Computed values

Formula, Space group, Theory, "ε″ (interband, 0.5 eV)", "ε″ (interband, 0.75 eV)", "ε″ (interband, 1 eV)", "ε″ (interband, 1.25 eV)", "ε″ (interband, 1.5 eV)", "ε″ (interband, 2 eV)"
AlP₃, R3̄m, r2SCAN, 0.11, 0.16, 0.15, 1.6, 2.1, 15